Calculated properties

r2SCAN+rVV10 predicts that a (111)-oriented surface of SnBa2 (Pnma) has a surface energy γ of 0.6 J/m².
r²SCAN predicts that a (105)-oriented surface of Sn3AgK (I4mm) has a surface energy γ of 0.5 J/m².
r²SCAN gives a (010)-oriented surface of RhY3 (Pnma) a surface energy γ of 1.0 J/m².
PBEsol predicts that a (331)-oriented surface of Heusler FeRu2Si has a surface energy γ of 2.8 J/m².